[PBEsol+D3(BJ)] LiMgP in R-3m: bulk modulus = 57 GPa
[DFT-PBEsol] NaCO3 in R-3c: energy of formation = -1.38 eV per atom
[HSEsol+SOC] InSnSb in P3m1: lowest optical phonon at the zone centre (negative if imaginary) = 82.44 cm⁻¹
[DFT-HSE06] BaIn2 in Imma: volume = 32.6 Å³ per atom
[DFT-HSE06] Al2AsSb in P-4m2, +1.2% (001) biaxial strain: lowest optical phonon at the zone centre (negative if imaginary) = 87.35 cm⁻¹
[DFT-r2SCAN] BaPd2Sn2 in P-1 (remark: doubtful): volume = 25.5 Å³ per atom
[rMS-RPBEl] LuZrTi4Co6 in I4/mmm: net moment = 0.42 μB per atom
[DFT-r2SCAN] NaAlAsH in P63mc, [11-20] axis strained by +2%, remaining dimensions unchanged (remark: without LO-TO splitting): top optical phonon = 1670 cm⁻¹
[DFT-PBEsol] Ga2Al5P4As3 in R3m: elastic constant C13 = 41.14 GPa, elastic constant C33 = 156.3 GPa, elastic constant C44 = 38.84 GPa, Poisson's ratio (Hill average) = 0.265, Vickers hardness (empirical estimate) = 6.690 GPa, longitudinal speed of sound in a polycrystal = 6.332 km/s
[DFT-PBEsol] NiGeN2 in P63/mmc: energy of formation = 0.43 eV per atom
[PET-MAD-S 1.6 (machine-learned potential)] ZrPtGa in P63/mmc, -0.75% uniaxial strain parallel to [11-20] (remark: without LO-TO splitting): top optical phonon = 252 cm⁻¹
[DFT-HSE06] Cd4MnSe2Te3 in Imm2 (remark: not the ground state): lowest optical phonon at the zone centre (negative if imaginary) = 30.86 cm⁻¹
[DFT-r2SCAN] geikielite (MgTiO3) in R-3, -3.6% uniaxial strain along [1-100], other dimensions held: energy relative to the unstrained cell = 15.05 meV/atom, uniaxial stress, positive in tension = -13.42 GPa
[r2SCAN+D3(BJ)] Ga2AlTe3 in C2/m, +2.4% uniaxial strain parallel to [010]: longest distance from Al to its first shell of neighbours = 2.666 Å, mean transverse strain = -0.722 %
[DFT-HSE06] Cu2ZnSnO4 in C2/m: calculated smallest direct gap = 2.049 eV
[r2SCAN+SOC] CrRh3 in P63/mmc: calculated band gap = 0.00 eV